First-principles data

monoclinic SnUTl2Te4 (P2/m)
functional: r2SCAN+rVV10
field gradient Vzz (Sn): 2.79 ×10²¹ V/m²
field gradient's asymmetry (Sn): 0.51

Ag3NbF8 (C222)
functional: r2SCAN+rVV10
field gradient Vzz (Nb): 2.55 ×10²¹ V/m²
field gradient's asymmetry (Nb): 0.47
quadrupole coupling size (Nb): 19.7 MHz
highest NQR line (Nb): 3.22 MHz